Computed values

## reaction SiI$_3$OH* → SiI$_3$* + OH* on Mo/Si-terminated tetragonal MoSi$_2$(110)
RPBE//rev-vdW-DF2 results
remark: not checked against measurements
surface reaction energy ΔE, each adsorbate in its own cell: -0.02 eV

## gas-phase addition reaction between MoO$_2$(acac)2 and HCHO that gives Mo(HCOO)(acac)2(OH), acac: acetylacetonate
ωB97X-D3(BJ) results
Hirshfeld charge on Mo in the product: 0.78 e
product Hirshfeld net charge on the reaction-site C: 0.16 e

## a free-standing (101) film of 8 cation layers cut from polar orthorhombic (Pca21) ZrO2, polar axis c, with 1 HF taken up on each face per 37 Å² cell
r2SCAN+rVV10 results
remark: not checked against measurements; includes the effect of the field from its faces' net charge; it may have no barrier to the lower form; only metastable
surface excess energy per unit area relative to the parent crystal and gaseous HF at 0 K, averaged over both sides: 0.909 J m⁻²
E − E$_{ref}$ (ref.: bulk monoclinic P21/c with isolated HF at 0 K): 297.8 meV per cation
relative energy (vs. this slab's lowest-energy structure found): 43 meV per cation

## amorphous In-Zn oxide (In:Zn = 1:1), In atom (neighbours O at 2.10, 2.15, 2.18, 2.24 and 2.62 Å; H at 1.82 Å; nearest metal In at 3.26 Å; 1.82 Å from the defect) at an O vacancy holding one H (charge -1; as H on metal; the missing O was bonded to 1 In and 3 Zn; nearest metals Zn at 2.2 Å, Zn at 2.2 Å, Zn at 2.2 Å, In at 2.3 Å and Zn at 2.7 Å)
r2SCAN results
remark: such values missed their lab check, which had only other elements; a learned potential made the glass; it may ionize in a larger cell; metals trap two of the electrons, and in HSE06 such forms are almost never as stable as charge +1
nuclear quadrupole interaction constant C_Q(¹¹⁵In): -164 MHz
EFG tensor asymmetry: 0.67

## a-Si:H (10% H, H$_{12}$Si$_{108}$ cell), reaction Si-H + NH3 → Si-NH2 + H2 of one molecule with one Si-H bond, lowest value found among bonds of this type
r2SCAN+rVV10 results
remark: barely checked against measurements; a learned potential made the glass; some cells of the glass have a lower form; probably about 0.2 eV too low, to judge by coupled cluster on molecules
barrier height ΔE‡ relative to the infinitely separated molecule and glass: 0.68 eV

## Al(CH3CH(CH2)CH3)(Me-amd) adsorbed on Al/Cu-terminated η2-CuAl(001) (axes b < c < a), Me-amd: N,N'-dimethylacetamidinate
r2SCAN+rVV10//rev-vdW-DF2 results
remark: the same calculation in rev-vdW-DF2 missed its lab check
formation energy ΔE$_f$ with respect to solid aluminum and gaseous CH$_4$, NH$_3$ and H$_2$: 4.53 eV

## α-Al$_2$O$_3$, sulfur on the oxygen site, q = +4, S displaced from the lattice site on relaxation, similar to a vacancy–interstitial complex
HSE06 (partly with r2SCAN force constants) + T-matrix results
remark: not checked against measurements; the defect's scattering is probably a little low; a charged defect's resonance can depend on the cell's size
ν$_{res}$, lowest resonant scattering frequency of phonons, sharp or broad, from phase shifts: 3.5 THz

## amorphous InGaZnO_x (In/Ga/Zn molar ratio 2/3/1), O atom (bonded to 2 In and 1 Ga; 2.66 Å from the defect) at interstitial H (charge -1; as a hydroxyl; nearest metals Zn at 2.4 Å, Ga at 2.6 Å, In at 2.7 Å, In at 2.8 Å and Ga at 3.0 Å)
r2SCAN results
remark: such values missed their lab check; a learned potential made the glass; it may ionize in a larger cell; metals trap two of the electrons, and in HSE06 such forms are almost never as stable as charge +1
¹⁷O quadrupole coupling C_Q (eQV_zz/h): 5.20 MHz
EFG tensor asymmetry: 0.55

## zinc-blende BAs, hydrogen at an interstitial site, q = +1, point group Cs
r2SCAN results
H-B bond distance at the defect in the 64-site cell with one k-point: 1.255 angstrom
net μ$_{spin}$: 0 μB

## clean GaN(10-10) surface, ordered monolayer of the phosphonic acid C10H6F17O3P (R-PO(OH)2 → RPO3H* + H*, R = 1H,1H,2H,2H-perfluorodecyl, H* on a surface anion), packing density 3.04 molecules/nm², 1 per supercell
BEEF-vdW on rev-vdW-DF2 geometries results
remark: not checked against measurements; protons moved, so the layer isn't quite the equation's product
reaction energy per molecule relative to the uncoated surface and gas-phase molecules (negative = favorable): -5.73 eV

## zircon-type HfSiO$_4$, nitrogen–silicon complex (N$_{O}$–Si$_{Hf}$), lowest formation energy configuration for each q
r2SCAN results
remark: not checked against measurements
relaxation volume ΔV$_{rel}$ of the +1 charge state, Fermi energy at the valence band edge: -9.4 Å^3
trace of the relaxation volume tensor for q = +1, E$_F$ at the CBM: -5.4 Å^3
linear strain dependence of the formation energy under in-plane biaxial tension on (001), defect charge +1, Fermi level pinned at the valence band edge: 332 meV/%
strain sensitivity of the defect formation energy under [100] uniaxial tensile stress, signed minimum over orientations (q = +1, Fermi level at VBM): 134 meV/%
upper limit over orientations of the formation energy vs. tensile strain slope, uniaxial stress along [100], charge +1, Fermi energy at the valence band edge: 181 meV/%

## interstitial B at the (211) TB in C11b-type WSi$_2$, 1 solute atom per 0.85 nm²
PBEsol results
remark: not checked against measurements
most negative segregation energy from an interstitial site in bulk WSi$_2$ (negative if segregation is favoured): -1.55 eV

## the reaction Si2Cl6* → 2 SiCl3* on Si-terminated TaSi2(10-12) precovered with 5.2 I per nm², 1.53 nm² cell
harmonic transition-state theory on r2SCAN+rVV10//rev-vdW-DF2 results
remark: the same calculation in rev-vdW-DF2 missed its lab check on clean surfaces' barriers; only an estimate, as no saddle converged; may be too fast, as any rise to the separated fragments isn't counted
decadic logarithm of the forward rate coefficient in s⁻¹ at 200 °C: -12.7
decadic logarithm of the forward rate coefficient in s⁻¹ at 300 °C: -8.0
decadic logarithm of the forward rate coefficient in s⁻¹ at 400 °C: -4.7
log10 of the unblocked reaction probability per gas-surface encounter at 300 °C (no blocking by the layer): -20.1

## cubic diamond (C), mercury on a lattice site, charge +1, spin 3/2, about Td symmetry, nucleus: Hg with 4 C at 1.94 Å, part of the defect, 1.94 Å from the atom with the most spin
HSE06 results
net spin within the atom's Voronoi cell: 0.380 electrons
site-projected net spin of s character (PAW sphere): -0.036 electrons
local p-channel spin population (PAW-sphere projection): 0.425 electrons
N$_d$↑ − N$_d$↓ in the atom's PAW sphere: 0.184 electrons

## amorphous phase of GeS$_2$, reaction Ge-S + HBr → Ge-Br + H-S of one molecule with one Ge-S bond, for one 2.35 Å Ge–S bond chosen for its low-energy transition state, attacked Ge coordinated by 2 S, leaving S by 2 Ge, Ge–S–Ge angle 83°
PBE0-D3(BJ) on r2SCAN+rVV10 geometries results
remark: barely checked against measurements; a learned potential made the glass; probably about 0.2 eV too low, to judge by coupled cluster on molecules; next to no barrier is left with zero-point energy
E$_{act}$ with respect to the molecule's most favorable state next to the bond: 0.01 eV

## C1 N1 Ti2 in I4$_1$/amd, tetragonal, fluorine at an interstitial site, most stable site, F takes a site of N and pushes that atom out, F next to 6 Ti and 2 C and 1 N, one N atom moved from its own site to a site of C, host C displaced off the lattice sites, F taken from HF with release of H2
r2SCAN results
remark: not checked against measurements; the lowest interstitial has a host atom off its site, which may take a high barrier to reach; in the undisturbed crystal it would dissolve less, bind to vacancies much more strongly and perhaps move faster
dissolution energy neglecting zero-point vibrations: 3.90 eV
zero-point-corrected energy of solution ΔE$_{sol}$: 3.84 eV

## wurtzite ZnO in P63mc, Mn on Zn's site, neutral, 5 unpaired electrons, 1e20 defects/cm³, 300 K, relaxation-time approximation
PBEsol (partly with r2SCAN force constants) + T-matrix and Boltzmann transport results
remark: the same calculation in r2SCAN missed its lab check; leaves out scattering by the defect's spin or reorientation
phonon frequency at 50% cumulative lattice thermal conductivity: 2.0 THz
phonon mean free path (MFP) at which cumulative κ reaches 50% of the total: 130 nm

## subsurface O interstitial in Si-terminated C49-TiSi$_2$(021), axes a < c < b, the most weakly bound atom of an adsorbed layer of 4.9 O atoms/nm² (4 per cell), with the others left on the surface, most stable site up to 2.37 Å deep
rev-vdW-DF2 results
remark: the real surface would probably be partly covered by its own adatoms
perpendicular height of oxygen measured from the outermost atoms of the clean surface: -1.87 angstrom
d$_{min}$(O–Si): 1.74 angstrom
d$_{min}$(O–Ti): 2.00 angstrom
distance between O and its nearest O neighbour in the adsorbed layer: 2.69 angstrom
net Bader charge of O: -1.61 e

## vacant N site near the interface of Si$_3$N$_4$ on both polar faces of Al$_{0.25}$Ga$_{0.75}$N, 1.5 Å into the amorphous Si3N4 from interface 1, the metal face, (0001), of Al0.25Ga0.75N against Si3N4, total charge +1, reaction: the N vacancy + H2 → 2 H on its cations
HSE06 results
remark: one path at one site in one model; the bonds that change differ from those named; not checked against measurements
barrier for the forward reaction: 0.67 eV
activation energy for the reverse reaction, E$_a$,r: 1.01 eV
energy difference between final and initial states, E$_f$ − E$_i$: -0.35 eV

## In-Ga-O in the amorphous phase (In:Ga at. ratio 2:1), O atom (of a hydroxyl; neighbours Ga at 1.89 Å (which has 4 O), In at 2.33 Å (6 O), In at 2.35 Å (6 O); H at 1.003 Å; 1.0 Å from the defect) at interstitial H (charge +1; as a hydroxyl; nearest metals Ga at 2.3 Å, In at 2.4 Å, Ga at 2.6 Å, In at 3.0 Å and In at 3.4 Å)
LAK ΔSCF on r2SCAN geometries results
remark: a learned potential made the glass; without the cell's charged background, about 0.2 eV higher per unit of positive charge
O 1s core-level shift (CLS) from the mean O binding energy in the pristine film: 1.59 eV

## Ga-Zn-O in the amorphous phase (Ga:Zn at. ratio 1:2), Zn atom (bonded to 4 O; 3.74 Å from the defect) at interstitial H (charge -1; as H on metal; nearest metals Zn at 1.7 Å, Ga at 1.7 Å, Zn at 2.7 Å, Zn at 3.0 Å and Zn at 3.1 Å)
r2SCAN results
remark: such values missed their lab check; a learned potential made the glass; usually not the lowest form at this charge
⁶⁷Zn quadrupolar coupling constant C_Q: 32.0 MHz
EFG tensor asymmetry: 0.14

## interstitial O in amorphous In-Ga-O with an In/Ga atomic ratio of 1/5, at a site where it rests at charge 0 as a peroxide ion, with O bonded to Ga at 1.87 Å, Ga at 2.12 Å, and O bonded to Ga at 1.89 Å, Fermi level at the conduction band minimum, against ½O2
r2SCAN results
remark: a learned potential made the glass; not checked against measurements, and a related check on crystals missed; one site in one model; includes a lasting rearrangement of the glass
E$_{form}$, charge state -2: -1.70 eV

## Ge-I, bismuth–hydrogen complex (Bi$_{Ge}$–H$_{i}$), at the measured lattice, charge 0, C3v symmetry, local vibrational mode: the highest of 2, mainly a stretch of Ge-H
r2SCAN results
remark: the cell may be too small
single-mode anharmonic fundamental ν$_{01}$: 1726 cm-1
first overtone ν$_{02}$ (anharmonic): 3365 cm-1
anharmonic fundamental ν$_{01}$ after H → D isotopic substitution: 1245 cm-1
anharmonicity-corrected H/D isotopic wavenumber ratio: 1.386
relative anharmonic shift from the harmonic wavenumber: -5.0 %

## Ga-Zn-O in the amorphous phase (Ga:Zn at. ratio 1:1), Ga atom (bonded to 4 O; 2.62 Å from the defect) at interstitial H (charge -1; as a hydroxyl; nearest metals Zn at 2.5 Å, Ga at 2.6 Å, Ga at 2.6 Å, Zn at 2.7 Å and Zn at 2.9 Å)
HSE06 on r2SCAN geometries results
remark: such values missed their lab check; a learned potential made the glass; metals trap two of the electrons
⁷¹Ga quadrupole coupling C_Q (eQV_zz/h): -17.6 MHz